At the r2SCAN ΔSCF on r2SCAN+rVV10 geometries level, a surface Ru atom (bonded to H and 9 Ru, and to C of the adsorbate; 1.2 Å below the adsorbate-free surface's top heavy atom) beside the adsorbed product of the step Ru(EtCp)2 → C14H17Ru* + H* (Ru(EtCp)2 dissociates at a C-H bond of an ethyl's CH3) on Ru(0001), with a quarter layer of O in hcp hollows (2×2) (coverage 0.99 per nm²) (remark: its lab check passed, but had no case like this; the product may have lower forms) shows a binding energy of the Ru 3d5/2 photoemission line (zero at the Fermi level, calibrated using one measured line) of 279.58 eV, a ruthenium 3d5/2 core-electron binding energy shift (ΔCEBE) from the same level in the substrate of -0.42 eV, an initial-state term of ΔEB(Ru 3d5/2) relative to the substrate line of -0.38 eV and a ΔBE_final(Ru 3d5/2) vs. substrate peak of -0.04 eV.